Computed values

With HSE06, we obtain for a pair made of a vacant oxygen site and barium incorporated on the hafnium sublattice in monoclinic hafnium oxide (space group P2$_{1}$/c) (charge -1, spin 1/2, on the O site with 3 Hf at a mean 2.08 Å, about C1 symmetry, nucleus: Hf with 6 O at 2.07 to 2.19 Å, with the most spin) (remark: hardly checked against measurements for such a metal; the orbital term is left out, and may be large; the isotropic part lacks core polarization) an isotropic component of the ¹⁷⁷Hf hyperfine tensor of 237 MHz and a ¹⁷⁷Hf anisotropic hyperfine parameter b (A∥ = a + 2b) of 15.3 MHz.